Q: What does r2SCAN give for Se substituting for O (site 3 of 3) in Ta2O5 (Cmmm) (2% Se)?
A: The calculated widest band gap in the vicinity of the Fermi level is 1.754 eV and the calculated energy gap between occupied and unoccupied states is 1.754 eV.
In the lab, Ta2O5 (phase not stated) shows a band gap of 4.0 eV (n-type).